Computed values

Task: estimate the r²SCAN result for vacancy-assisted Na migration in tetragonal MoSi<sub>2</sub> (I4/mmm) (at a Si lattice site with a paired Si vacancy, rich limits bounded by the pure elements or by spontaneously forming vacancies, no competing compounds included) (remark: this method missed its lab check; may not be converged with the cell's size; diffusion in real samples may be far faster).
Answer: Q with thermal equilibrium vacancies (Mo-rich limit) 2.77 eV and Q with thermal equilibrium vacancies (Si-rich limit) 3.47 eV

Task: estimate the r²SCAN result for vacancy-assisted Zr migration in tetragonal TiAl<sub>3</sub> (I4/mmm) (at an Al lattice site with a paired Al vacancy, rich limits bounded by the pure elements or by spontaneously forming vacancies, no competing compounds included) (remark: this method missed its lab check; an upper bound; diffusion in real samples may be far faster).
Answer: Q with thermal equilibrium vacancies (Ti-rich limit) 3.05 eV and Q with thermal equilibrium vacancies (Al-rich limit) 3.63 eV

Task: estimate the PBEsol on r²SCAN geometries result for Hf migration by the vacancy mechanism in Rh (Fm-3m) (on Rh's site, paired with a vacancy of Rh) (remark: the same calculation in r2SCAN missed its lab check on differences between solutes).
Answer: Q with thermal equilibrium vacancies 4.01 eV and activation energy for diffusion with a frozen-in vacancy concentration 1.84 eV

Q: What does r²SCAN give for vacancy-assisted Pd migration in orthorhombic NiSi (Pnma) (substitutional on the Si site, paired with a Si vacancy, b < a < c setting, chemical potentials limited by the elemental phases or spontaneous vacancy formation, competing compounds neglected) (remark: this method missed its lab check; may not be converged with the cell's size; an upper bound; diffusion in real samples may be far faster)?
A: The Q with thermal equilibrium vacancies (Ni-rich limit) is 1.99 eV and the Q with thermal equilibrium vacancies (Si-rich limit) is 2.93 eV.

Task: estimate the optB86b-vdW on r²SCAN geometries result for vacancy-assisted Ta migration in cubic NiAl (Pm-3m) (at a Ni lattice site with a paired Ni vacancy, rich limits bounded by the pure elements or by spontaneously forming vacancies, no competing compounds included) (remark: the same calculation in r2SCAN missed its lab check; an upper bound; diffusion in real samples may be far faster).
Answer: Q with thermal equilibrium vacancies (Ni-rich limit) 3.39 eV and Q with thermal equilibrium vacancies (Al-rich limit) 2.32 eV

Q: What does r²SCAN give for W migration by the vacancy mechanism in Mo2N (I41/amd) (on Mo's site, paired with a vacancy of Mo, rich limits set by the pure elements or spontaneous vacancies, ignoring other compounds) (remark: this method missed its lab check; the host's order may not be its lowest; the perfect host can distort, which makes this less sure; may not be converged with the cell's size; a lower path may be missing; diffusion in real samples may be far faster)?
A: The Q with thermal equilibrium vacancies (Mo-rich limit) is 2.95 eV and the Q with thermal equilibrium vacancies (N-rich limit) is 2.93 eV.

Task: estimate the r²SCAN result for vacancy-assisted Co migration in cubic Cu (Fm-3m) (substitutional on the Cu site, paired with V_Cu) (remark: this method missed its lab check on differences between solutes).
Answer: Q with thermal equilibrium vacancies 1.98 eV and activation energy for diffusion with a frozen-in vacancy concentration 0.83 eV

Q: What does PBEsol on r²SCAN geometries give for vacancy-assisted Mg migration in tetragonal CuAl<sub>2</sub> (I4/mcm) (at an Al lattice site with a paired Al vacancy, rich limits bounded by the pure elements or by spontaneously forming vacancies, no competing compounds included) (remark: the same calculation in r2SCAN missed its lab check; an upper bound; diffusion in real samples may be far faster)?
A: The Q with thermal equilibrium vacancies (Cu-rich limit) is 1.72 eV and the Q with thermal equilibrium vacancies (Al-rich limit) is 1.98 eV.

Q: What does PBEsol on r²SCAN geometries give for Pt migration by the vacancy mechanism in TiSi2 (Fddd) (on Si's site, paired with a vacancy of Si, axes a < b < c, rich limits set by the pure elements or spontaneous vacancies, ignoring other compounds) (remark: the same calculation in r2SCAN missed its lab check; an upper bound; diffusion in real samples may be far faster)?
A: The Q with thermal equilibrium vacancies (Ti-rich limit) is 2.18 eV and the Q with thermal equilibrium vacancies (Si-rich limit) is 3.18 eV.

Task: estimate the optB86b-vdW on r²SCAN geometries result for migration of the Si vacancy in hexagonal TaSi<sub>2</sub> (P6<sub>2</sub>22) (self-diffusion, chemical potentials bounded by the elemental phases or spontaneous vacancy formation, competing compounds not considered) (remark: the same calculation in r2SCAN missed its lab check; diffusion in real samples may be far faster).
Answer: Q with thermal equilibrium vacancies (Ta-rich limit) 1.97 eV and Q with thermal equilibrium vacancies (Si-rich limit) 2.65 eV

Task: estimate the PBEsol on r²SCAN geometries result for vacancy-assisted W migration in hexagonal VN (P-6m2) (at a V lattice site with a paired V vacancy, rich limits bounded by the pure elements or by spontaneously forming vacancies, no competing compounds included) (remark: the same calculation in r2SCAN missed its lab check; diffusion in real samples may be far faster).
Answer: Q with thermal equilibrium vacancies (V-rich limit) 7.92 eV and Q with thermal equilibrium vacancies (N-rich limit) 5.16 eV

Task: estimate the optB86b-vdW on r²SCAN geometries result for vacancy-assisted Ru migration in hexagonal Ta<sub>2</sub>AlC (P6<sub>3</sub>/mmc) (substitutional on the Al site, paired with V_Al) (remark: the same calculation in r2SCAN missed its lab check; diffusion in real samples may be far faster).
Answer: activation energy of diffusion with equilibrium vacancies, referenced to bulk Al 3.86 eV

Task: estimate the r²SCAN result for vacancy-assisted Ni migration in hexagonal Ti<sub>5</sub>Si<sub>3</sub> (P6<sub>3</sub>/mcm) (at a Ti lattice site with a paired Ti vacancy, rich limits bounded by the pure elements or by spontaneously forming vacancies, no competing compounds included) (remark: this method missed its lab check; a lower electronic state may exist; diffusion in real samples may be far faster).
Answer: Q with thermal equilibrium vacancies (Ti-rich limit) 5.29 eV and Q with thermal equilibrium vacancies (Si-rich limit) 3.99 eV

Task: estimate the RPBE on r²SCAN geometries result for vacancy-assisted Cu migration in hexagonal Ti<sub>2</sub>AlN (P6<sub>3</sub>/mmc) (substitutional on the Al site, paired with V_Al) (remark: the same calculation in r2SCAN missed its lab check; diffusion in real samples may be far faster).
Answer: activation energy of diffusion with equilibrium vacancies, referenced to bulk Al 3.73 eV

Q: What does PBEsol on r²SCAN geometries give for vacancy-assisted Ag migration in cubic TiC (Fm-3m) (at a C lattice site with a paired C vacancy, rich limits bounded by the pure elements or by spontaneously forming vacancies, no competing compounds included) (remark: the same calculation in r2SCAN missed its lab check; diffusion in real samples may be far faster)?
A: The Q with thermal equilibrium vacancies (Ti-rich limit) is 2.86 eV and the Q with thermal equilibrium vacancies (C-rich limit) is 3.53 eV.

Q: What does RPBE on r²SCAN geometries give for vacancy-assisted W migration in cubic Al<sub>3</sub>Sc (Pm-3m) (at an Al lattice site with a paired Al vacancy, rich limits bounded by the pure elements or by spontaneously forming vacancies, no competing compounds included) (remark: the same calculation in r2SCAN missed its lab check; diffusion in real samples may be far faster)?
A: The Q with thermal equilibrium vacancies (Al-rich limit) is 3.38 eV and the Q with thermal equilibrium vacancies (Sc-rich limit) is 2.79 eV.